DFT results

trigonal Dy2CF2 in P-3m1
functional: r2SCAN
m_h (∥ ab): 1.6 m_e
hole effective mass along c: 15 m_e

monoclinic NaBiO2 in C2/c
functional: r2SCAN
effective hole mass along a direction tilted 20° from the c axis: 0.45 m_e
hole effective mass along [010]: 0.99 m_e
m_h* (20° from a*): 3.0 m_e

CdV2O4 in I41/a
functional: r²SCAN+U
m_h (∥ ab): 12 m_e
hole effective mass along c: 5.8 m_e

orthorhombic tungstic oxide (WO3) in Cmcm
functional: r2SCAN
hole effective mass along c: 1.5 m_e
hole effective mass along [010]: 1.7 m_e
m*_h,a: 1.9 m_e

monoclinic Rb2CaCd2Te4 in C2/m
functional: r²SCAN+rVV10
effective hole mass along a direction tilted 12° from the c axis: 0.32 m_e
m_h* (12° from a*): 1.3 m_e
hole effective mass along [010]: 3.4 m_e

orthorhombic Bi2MoO6 in Pbca
functional: r2SCAN
hole effective mass along [010]: 1.7 m_e
hole effective mass along c: 2.1 m_e
m*_h,a: 6.2 m_e

orthorhombic Sr2BiMnS5 in Cmc21
functional: r2SCAN
m*_h,a: 3.1 m_e
hole effective mass along c: 7.2 m_e
hole effective mass along [010]: 16 m_e

rhombohedral CsAuAl2Br8 in R-3
functional: r²SCAN+rVV10
m_h (∥ ab): 3.4 m_e
hole effective mass along c: 18 m_e

orthorhombic Pb3ZrF10 in Cmcm
functional: r2SCAN
hole effective mass along c: 3.9 m_e
m*_h,a: 16 m_e
hole effective mass along [010]: 42 m_e

Cs3(SeO4)2 in C2
functional: r2SCAN
m_h* at 4° from [10−1]: 10 m_e
m_h* at 15° from [101]: 22 m_e

hexagonal RbKNaBi in P63mc
functional: r²SCAN+rVV10
m_h (∥ ab): 1.5 m_e
hole effective mass along c: 3.6 m_e

monoclinic NaCr(SO4)2 in C2/m
functional: r²SCAN+U
m*_h,a: 4.1 m_e
hole effective mass along [010]: 6.9 m_e